First-principles data

C4H10N8O8 in P2_1/c
functional: r²SCAN+rVV10
hole mass (at 7° from c): 2.9 m_e
hole mass (at 7° from the normal to the bc plane): 4.1 m_e
hole mass (along b): 8.2 m_e